VMo8 (I4/mmm) | DFT (PBEsol) | lowest zone-center optical phonon frequency (negative if imaginary): 148.9 1/cm
ZrPdSn (P63/mmc) | SevenNet-0 (machine-learned potential) | formation energy: -0.73 eV atom⁻¹
K2PbSSe(010) (P21/m, No. 11), 6.5 Å thin film | DFT (r2SCAN) | electron affinity (EA): 1.48 eV
AgIr2Cu21 (P2/m, No. 10) | hybrid DFT (HSE06) | mean density of states in a window of roughly ±0.4 eV centred on EF: 0.319 states/eV per atom | ΔE_mix vs. Pmmm AgCu7 and Pmmm IrCu7: 10.72 meV atom⁻¹
Hf2Ta2C3(11-20) (R3m, No. 160), 6.4 Å thin film | BEEF-vdW (remark: doubtful: it includes the strain energy of another functional's geometry) | surface energy per unit area: 3.21 J/m2
TiTa2NbC4 (R3m, No. 160), neutral titanium-on-tantalum antisite (TiTa) (site 2 of 2), supercell size: 32 atoms | DFT (r2SCAN) | average displacement of first-nearest-neighbor atoms away from the defect site: -0.013 angstrom | maximum displacement of a host atom from its unrelaxed position: 0.016 angstrom
Ni2Cu7(10-10) (P-31m, No. 162), 3.7 Å thin film | hybrid DFT (HSE06) | magnetic moment: 0.22 Bohr magnetons per atom
PtSbS (P213) | DFT (r2SCAN) | mean density of states in a window of roughly ±0.4 eV centred on EF: 0.405 states/eV per atom
Ta2CN (P-3m1, No. 164), neutral missing carbon atom (VC), supercell size: 32 atoms | DFT (r2SCAN) | average displacement of first-nearest-neighbor atoms away from the defect site: 0.041 angstrom | maximum displacement of a host atom from its unrelaxed position: 0.108 angstrom
La7In (Fm-3m, No. 225), neutral missing lanthanum atom (VLa) (next to 2 In and 10 La), lanthanum-rich, 32 atoms/cell | MACE-MPA-0 (machine-learned potential) | ΔEf: 1.32 eV
Sr2Pd4In3Ga (P-4m2, No. 115), calcium replacing strontium (CaSr), on 1 of 8 sublattice sites | PET-MAD-S 1.6 (machine-learned potential) | ΔE_sub: 0.21 eV
ScCrO4 (I41/amd), V substituting for Cr, 1 in 6 | DFT-LDA | mean density of states in a window of roughly ±0.4 eV centred on EF: 0.357 states/eV per atom | electron spin polarization in an energy window around EF: 80.63 % | total magnetization of the cell: 4.749 μ_B | highest spin moment of any atom: 0.819 μ_B
CaY2Se4 (P2/m, No. 10), phosphorus replacing selenium (PSe) (5-fold site), on 1 of 16 sublattice sites | DFT (r2SCAN) (remark: doubtful) | highest spin moment of any atom: 0.514 μ_B
Mo2As3(100) (P21/m, No. 11), 12.0 Å thin film | DFT-LDA | mean density of states in a window of roughly ±0.2 eV centred on EF: 0.416 states/eV per atom
LaZn2In (Pmma, No. 51) | SevenNet-l3i5 (machine-learned potential) | volume: 22.5 Å³/atom
Pb2CdTe3 (Immm, No. 71) | DFT (PBEsol) | mean density of states in a window of roughly ±0.4 eV centred on EF: 0.201 states/eV per atom | Hill shear modulus: 21.54 GPa | isotropic Young's modulus in the Voigt–Reuss–Hill (VRH) scheme: 56.08 GPa | Poisson's ratio νH in the Hill approximation: 0.302 | longitudinal sound velocity vl (polycrystalline): 3.070 km/s | transverse sound velocity vt of the polycrystalline aggregate: 1.635 km/s
Hf3RuPd2, (110) slab, ≈9-Å-thick layer | hybrid DFT (HSE06) | calculated E_gap: 0.00 eV
MnHgTe2(11-20) (R-3m, No. 166), 3.8 Å thin film | DFT (PBEsol) | electron affinity (EA): 4.60 eV
Hf2GaAs3 (P-4m2, No. 115) | HLE17 | mean density of states in a window of roughly ±0.4 eV centred on EF: 0.394 states/eV per atom
Ti4IrAu (P4/mmm, No. 123), copper replacing iridium (CuIr), on 1 of 4 sublattice sites | PET-MAD-S 1.6 (machine-learned potential) | ΔE_sub: 1.84 eV
NiAs-type SnCu, silver replacing tin (AgSn), on 1 of 16 sublattice sites | DFT (PBEsol) | mean density of states in a window of roughly ±0.4 eV centred on EF: 0.319 states/eV per atom
GdPd4In (F-43m, No. 216) | HISS | calculated E_gap: 0.00 eV
Ru3Ir2Co (P-3m1), (10-10) surface, 6.9 Å film | r²SCAN+rVV10 | mean density of states in a window of roughly ±0.2 eV centred on EF: 1.173 states/eV per atom | electron spin polarization in an energy window around EF: -8.96 % | highest spin moment of any atom: 1.970 μ_B
Ca2MnTaO6 (P21/m, No. 11), neutral missing calcium atom (VCa) (site 2 of 2), supercell size: 40 atoms | PBEsol+DMFT | largest long-lived d-shell local moment in the paramagnetic state: 3.854 μ_B | instantaneous d-shell moment (maximum over sites): 3.954 μ_B
MgRh4In3 (I4/mmm, No. 139), neutral missing rhodium atom (VRh), 32-atom cell, μi = μi(pure element) | DFT (r2SCAN) | ΔEf: 1.09 eV
RuPt (P-6m2), (11-20) surface, 5.5 Å film | DFT (PBEsol) | surface energy per unit area: 2.76 J/m2
L12 ScAl3, neutral missing scandium atom (VSc), scandium-rich, 32 atoms/cell | DFT-LDA | ΔEf: 2.63 eV
RhZn2Ga (P4/mmm), Co substituting for Rh, 1 in 8 | DFT (PBEsol) | mean density of states in a window of roughly ±0.4 eV centred on EF: 0.422 states/eV per atom
Zr6GeSb2 (P31m, No. 157), neutral missing antimony atom (VSb), 27-atom cell, μi = μi(pure element) | r²SCAN+SOC (remark: doubtful: it includes the strain energy of another functional's geometry) | ΔEf: 4.41 eV
SrCo2Sb2 (I4/mmm), (101) surface, 4.0 Å film | r²SCAN+rVV10 | mean density of states in a window of roughly ±0.2 eV centred on EF: 0.747 states/eV per atom | electron spin polarization in an energy window around EF: -62.36 % | highest spin moment of any atom: 1.833 μ_B
La2Pd4AgSb3 (C222, No. 21), tin replacing antimony (SnSb) (5-fold site), on 1 of 9 sublattice sites | DFT (r2SCAN) | lattice parameter a: 6.483 angstrom | lattice parameter b: 6.512 angstrom | cell parameter along the c axis: 10.58 angstrom | average bond length at the dopant site (5 nearest neighbors): 2.653 angstrom | relative change in volume per atom: 0.007 %
Mn2Ir, (010) slab, thickness ≈ 7 Å, Co substituted for the outermost Ir | DFT (PBEsol) (remark: doubtful) | E_vac − EF: 4.22 eV